Calculated properties

aluminum nitride (AlN), complex of scandium substituting for aluminum and zirconium substituting for aluminum, charge -1, spin 1, about Cs symmetry, nucleus: Al with 4 N at 1.83 to 1.90 Å, 3.24 Å from the atom with the most spin, mean of 2 alike
functional: r2SCAN on HSE06 geometries
remark: the isotropic part lacks core polarization
a$_{iso}$(²⁷Al): 12.7 MHz
²⁷Al anisotropic hyperfine constant b (A∥ = a + 2b): 0.77 MHz

alpha-aluminium oxide, complex of calcium substituting for aluminum and a copper interstitial, charge +1, spin 1/2, about C1 symmetry, nucleus: Al with 6 O at 1.81 to 2.01 Å and 1 Cu at 2.23 Å, 2.23 Å from the atom with the most spin
functional: DD-PBE0 on HSE06 geometries
remark: the isotropic part lacks core polarization
a$_{iso}$(²⁷Al): -6.18 MHz
²⁷Al anisotropic hyperfine constant b (A∥ = a + 2b): 0.97 MHz